DFT results

1. am-Ga₂O₃, O atom (bonded to 3 Ga at 1.82 to 1.91 Å) (the lower in coupling of 2 such), sample 2, generated by quenching, no defect introduced: LAK on r2SCAN geometries (remark: such values missed their lab check; a learned potential made the glass) oxygen-17 quadrupolar coupling C_Q 4.56 MHz
2. amorphous In-Ga-Zn oxide (In:Ga:Zn = 1:3:2), O atom (bonded to 3 In and 1 Ga at 1.92 to 2.47 Å), defect-free, quenched sample 1: LAK on r2SCAN geometries (remark: such values missed their lab check; a learned potential made the glass) oxygen-17 quadrupolar coupling C_Q 2.28 MHz
3. amorphous Ga-Zn-O with Ga:Zn = 2:1, O atom (bonded to 3 Ga; 2.88 Å from the defect) at an O vacancy holding one H (charge +1; as H on metal; the missing O was bonded to 2 Ga and 1 Zn; nearest metals Ga at 1.8 Å, Zn at 2.2 Å, Ga at 2.8 Å, Ga at 3.1 Å and Ga at 3.3 Å): HSE06 on r2SCAN geometries (remark: such values missed their lab check; a learned potential made the glass) oxygen-17 quadrupolar coupling C_Q 6.33 MHz
4. amorphous InGaZnO_x (In/Ga/Zn molar ratio 3/1/2), O atom (bonded to 3 In and 1 Zn; 2.89 Å from the defect) at an O vacancy holding one H (charge -1; as H on metal; the missing O was bonded to 3 In; nearest metals In at 1.5 Å, In at 2.2 Å, Ga at 2.5 Å, In at 2.7 Å and In at 3.5 Å): LAK on r2SCAN geometries (remark: such values missed their lab check; a learned potential made the glass; it may ionize in a larger cell; metals trap two of the electrons, and in HSE06 such forms are almost never as stable as charge +1; includes a lasting rearrangement of the glass) oxygen-17 quadrupolar coupling C_Q 1.85 MHz
5. amorphous In-Ga-O with In:Ga = 1:1, O atom (bonded to 2 In and 1 Ga; 2.90 Å from the defect) at an O vacancy (charge 0; the missing O was bonded to 3 Ga; nearest metals Ga at 1.5 Å, Ga at 1.7 Å, Ga at 2.5 Å, In at 3.0 Å and Ga at 3.3 Å): LAK on r2SCAN geometries (remark: such values missed their lab check; a learned potential made the glass) oxygen-17 quadrupolar coupling C_Q 5.26 MHz
6. a-InGaZnO₄ (low density, 5.53 g/cc), O atom (bonded to 1 In and 2 Ga; 3.73 Å from the defect) at interstitial H (charge -1; as a hydroxyl; nearest metals Zn at 2.5 Å, Zn at 2.5 Å, In at 2.6 Å, Ga at 2.7 Å and Ga at 2.9 Å): HSE06 on r2SCAN geometries (remark: such values missed their lab check; a learned potential made the glass; metals trap two of the electrons, and in HSE06 such forms are almost never as stable as charge +1) oxygen-17 quadrupolar coupling C_Q 5.08 MHz
7. amorphous InGaZnO_x (In/Ga/Zn molar ratio 2/1/1), O atom (neighbours Ga at 1.83 Å (which has 4 O), Zn at 2.01 Å (4 O), In at 2.16 Å (6 O), In at 2.51 Å (6 O); 3.5 Å from the defect) at an O vacancy holding one H (charge -1; as H on metal; the missing O was bonded to 3 In and 1 Zn; nearest metals In at 2.0 Å, In at 2.1 Å, Zn at 2.3 Å, In at 2.5 Å and Zn at 3.3 Å): LAK on r2SCAN geometries (remark: such values missed their lab check; a learned potential made the glass; it may ionize in a larger cell; metals trap two of the electrons, and in HSE06 such forms are almost never as stable as charge +1; includes a lasting rearrangement of the glass; the sign means little, as η is near 1) oxygen-17 quadrupolar coupling C_Q -3.58 MHz, EFG asymmetry parameter η 0.87
8. amorphous InGaZnO_x (In/Ga/Zn molar ratio 2/3/1), O atom (bonded to 1 In, 1 Ga and 1 Zn; 3.46 Å from the defect) at interstitial H (charge -1; as a hydroxyl; nearest metals Zn at 2.5 Å, Ga at 2.6 Å, In at 2.8 Å, In at 2.9 Å and In at 3.0 Å): HSE06 on r2SCAN geometries (remark: such values missed their lab check; a learned potential made the glass; metals trap two of the electrons, and in HSE06 such forms are almost never as stable as charge +1; includes a lasting rearrangement of the glass) oxygen-17 quadrupolar coupling C_Q 5.94 MHz